DFT results

orthorhombic V₂HfTa₂C₅ (Immm, no. 71) was studied in r²SCAN, where its density of electronic states g(E) within roughly 0.2 eV on either side of the Fermi level equals 0.349 states/eV per atom.
triclinic Cd₆Se₅Te (P1, no. 1) was studied in r²SCAN, where its a equals 4.394 Å, its lattice parameter b equals 7.168 Å and its c-axis lattice parameter equals 11.61 Å.
β-Sn₃N₄(0001) (6.9 Å film) was studied in GGA-PBE (remark: doubtful: it includes the strain energy of another functional's geometry), where its surface energy equals 1.3 J/m².
Within PBE+D3(BJ), Cu2GaBSe4 (I-4) is found to have a bulk modulus B0 of 79 GPa.
hcp Ru(0001) (8.5 Å film) was studied in r²SCAN+SOC, where its density of electronic states g(E) within roughly 0.2 eV on either side of the Fermi level equals 1.149 states/eV per atom.
Within PBEsol+D3(BJ), monoclinic InGaAl₂O₆ (Cm, no. 8) is found to have a theoretical largest energy gap near the Fermi level of 2.691 eV and a theoretical E_LUMO − E_HOMO of 2.691 eV.
Within LDA, an antimony dopant on a vanadium site (Sb_V) in rutile VO₂ (1 in 8) is found to have an a of 4.550 Å, a c-axis lattice parameter of 2.783 Å, an average distance from the dopant site to its 6 nearest neighbors of 1.993 Å and a ΔV_atom/V_atom of 2.974 %.
diaspore-type ScHO₂(010) (4.9 Å film) was studied in LDA (remark: doubtful: it includes the strain energy of another functional's geometry), where its surface energy equals 1.7 J/m².
Within r²SCAN, the (100) surface of FeB-type TiSi (Pnma) (9.7 Å film) is found to have a vacuum work function of 2.9 eV.
Within GGA-PBE, a neutral Te vacancy in Cd4Mg2S5Te (P3m1) (48-atom cell, from the pure elements) is found to have a formation energy of 2.6 eV.
A gallium dopant on a silicon site (Ga_Si) in cubic SnSi₃C₄ (P4̄3m, no. 215) (1 in 12) was studied in HSEsol (remark: doubtful), where its total magnetic moment per cell equals 0.000 μ_B and its maximum spin magnetic moment on a single atom equals 0.000 μ_B.
Within HSE06, a magnesium dopant on a gallium site (Mg_Ga) in trigonal GaAl₂As₃ (P3m1, no. 156) (1 in 4) is found to have a theoretical E_LUMO − E_HOMO of 0.000 eV.
A neutral interstitial lithium atom (Liᵢ) in rhombohedral NiO (R3̄m, no. 166) (28-atom cell, O-rich) was studied in GGA-PBE (remark: doubtful: it includes the strain energy of another functional's geometry), where its formation energy equals 2.2 eV.
Within MACE-MPA-0 (machine-learned potential), monoclinic Sc₃B₂AlN₆ (Cm, no. 8) is found to have a mean atomic volume of 12 Å³ per atom.
Within LDA, cubic Fe₄HfMnO₈ (F4̄3m, no. 216) (remark: not the ground state) is found to have a net magnetization of 1.5 μB per atom.
A boron dopant on a silicon site (B_Si) (4-fold site) in gamma-Si₃N₄ (Fd3̄m, no. 227) (1 in 12) was studied in GGA-PBE, where its substitution energy equals 3.3 eV.